Calculated properties

Task: estimate the r2SCAN+rVV10 result for the band of the N-H stretch of hydrogen-bonded NH bonded to two Si (mixed with the N-H stretch of weakly hydrogen-bonded NH bonded to two Si; one mode per cell) at the reacting site after the step Mo(CO)6 → Mo(CO)5* + CO on (0001) face of beta-Si3N4 carrying 6.0 NH2 sites and 6.0 NH sites per nm² (1.5 nm² cell) (remark: such values missed their lab check in r2SCAN+rVV10; the product may have lower forms; rough for a hydrogen-bonded group).
Answer: ν_anh (Morse estimate) 3304 1/cm